Calculated properties

A neutral vacant carbon site (next to 3 Al and 3 Ti) in Al₄Ti₂C₅ (R-3m, No. 166) (33-atom cell) was studied in GGA-PBEsol, where its density of states within about 0.4 eV of the Fermi energy equals 0.218 states/eV per atom.

Ba₂Na₂SeSF₂ (Imma, No. 74) was studied in HSE, where its mean S–neighbor distance (4 nearest neighbors) equals 2.780 angstrom.

The (11-20) facet of CoNiCu₂ (P-6m2, No. 187) (3.7 Å film) was studied in GGA-PBEsol, where its net magnetic moment μ equals 0.62 Bohr magnetons per atom.

Within GGA-PBEsol, the (110) facet of SrRhAuGa₂ (P4/nmm, No. 129) (8.7 Å film) (remark: doubtful) is found to have a density of states within about 0.2 eV of the Fermi energy of 0.443 states/eV per atom.

Within HISS, Hf2Au3 (I4/mmm) is found to have a computed energy gap of 0.00 eV.

Within GGA-PBEsol, TlSe-type KInS₂ (I4/mcm, No. 140) is found to have a θD from the mean sound velocity of 232.5 K.

MnSn4Te5 (I4) was studied in r²SCAN, where its atomic volume equals 31.1 Å³ per atom.

Within r²SCAN, substitutional phosphorus on the tellurium site (next to 3 Ag and 3 Sb) in Ag₄GeSb₃Te₈ (R-3m, No. 166) (1 in 16) is found to have an energy of substitution of 0.70 eV.

The (11-20) surface of CdS (R3m) (8.2 Å film) was studied in DFT-LDA, where its EA equals 4.60 eV. Experiment gives CdS (P63mc) an electron affinity of 4.5 eV (n-type).

Pb₅HgTe₆ (C2/m, No. 12) was studied in GGA-PBEsol, where its lowest zone-centre optic mode frequency (negative when imaginary) equals 14.40 cm⁻¹.

Pb₂Sn₂S₃Te (P-1, No. 2) was studied in GGA-PBEsol (remark: doubtful: it relaxed to a cell whose proportions differ from the given one's by over 8%), where its atomic volume equals 26.3 Å³ per atom.

AuCuGa₂O₄ (P-6m2, No. 187) was studied in r²SCAN, where its a-axis length equals 2.986 angstrom, its lattice parameter c equals 11.88 angstrom, its density ρ equals 8.402 g/cm³, its mean nearest-neighbour (NN) spacing equals 1.949 angstrom and its smallest interatomic separation equals 1.849 angstrom.

AgGaP₂SeS₅ (P1, No. 1) was studied in r²SCAN+D3(BJ), where its atomic volume equals 20.8 Å³ per atom.

Within r²SCAN+SOC, Ca3CoIn3Sn2 (P-62m) is found to have a density of states within about 0.4 eV of the Fermi energy of 0.475 states/eV per atom.

A two-dimensional structure of uranyl fluoride (UO₂F₂) (R-3m, No. 166) (1 layer) was studied in r²SCAN, where its hole effective mass (harmonic mean over directions) equals 4.205 m₀.

Within r²SCAN, a neutral vacant phosphorus site (9-fold site) in CaRu₆P₄ (P-6m2, No. 187) (33-atom cell, from the pure elements) is found to have a formation energy of 5.43 eV.

The (001) facet of LiLaGe₂ (Pnma, No. 62) (10.8 Å film) was studied in MACE-MPA-0 (machine-learned potential), where its γ_surf equals 0.91 J m⁻².

Within r²SCAN, the neutral selenium self-interstitial in Pb₈S₅Se₃ (P-1, No. 2) (32-atom cell, from the pure elements) is found to have a formation energy of 1.76 eV.

The (010) facet of AgBi₂S₃Cl (P2₁/m, No. 11) (4.0 Å film) was studied in GGA-PBEsol, where its γ_surf equals 0.28 J m⁻².

A slab model of the (100) surface of SrMnRhGe₂ (about 8 Å thick) was studied in HISS, where its density of states within about 0.2 eV of the Fermi energy equals 0.360 states/eV per atom, its spin polarisation near the Fermi level equals 11.67 % and its max. atomic spin moment ms equals 4.119 μ_B.

Within r²SCAN, the (11-20) surface of InGa3AsSb3 (R3m) (6.5 Å film) is found to have an EA of 4.53 eV.

Substitutional gold on the nickel site in NiAgCu₂Al₆ (P3m1, No. 156) (1 in 4) was studied in GGA-PBEsol, where its density of states within about 0.4 eV of the Fermi energy equals 0.281 states/eV per atom.

The (110) facet of CuBO₂ (I-42d, No. 122) (6.1 Å film) was studied in GGA-PBEsol, where its VBM depth below vacuum equals 5.32 eV.

Within r²SCAN, MgScPd₄Sn₂ (R-3m, No. 166) is found to have an atomic volume of 17.1 Å³ per atom.

Pb6Se5Te (C2/m) was studied in PET-OMat-S (machine-learned potential), where its bulk modulus equals 43 GPa.

Ag substituting for Bi (next to 1 Bi and 3 Pd) in PtPd3Bi8 (R-3) (1 in 16) was studied in MACE-MPA-0 (machine-learned potential), where its energy of substitution equals 0.98 eV.

Substitutional zinc on the germanium site (site 3 of 3) in Sr₄SiGe₃ (Pmm2, No. 25) (1 in 12) was studied in GGA-PBEsol, where its density of states within about 0.4 eV of the Fermi energy equals 0.424 states/eV per atom.

Substitutional arsenic on the antimony site in Ca₆NiSb₂ (P-62m, No. 189) (1 in 12) was studied in GGA-PBEsol, where its energy of substitution equals -0.13 eV.

Within GGA-PBEsol, a neutral germanium-on-tantalum antisite defect in Ta₆AlGe (Pm-3, No. 200) (32-atom cell) is found to have a density of states within about 0.4 eV of the Fermi energy of 0.860 states/eV per atom.

Within HSEsol, the (110) facet of Mg₂AuAg (Fm-3m, No. 225) (9.2 Å film) is found to have a computed energy gap of 0.00 eV.

Substitutional ruthenium on the cobalt site (site 1 of 2) in G-phase Ti₆Co₇Al₁₆ (1 in 7) was studied in GGA-PBEsol, where its density of states within about 0.4 eV of the Fermi energy equals 0.781 states/eV per atom, its spin polarisation near the Fermi level equals -3.29 %, its cell spin magnetic moment equals 1.185 μ_B and its max. atomic spin moment ms equals 0.102 μ_B.

The (100) facet of TaNb₈ (I4/mmm, No. 139) (19.6 Å film) was studied in r²SCAN, where its density of states within about 0.2 eV of the Fermi energy equals 1.190 states/eV per atom.